{"formula": "second transition state for B–O bond cleavage by aqueous F⁻ in the B2O3 cluster model B(OH)2-OB(OH)2", "case": "3 further explicit waters, etchant at 1 mol/L, associative path; at this point: B-O breaks", "xc": "B3LYP-D4/C-PCM", "d(B–O) for the bond to the leaving group [Å]": 2.434, "imaginary frequency magnitude [1/cm]": 85}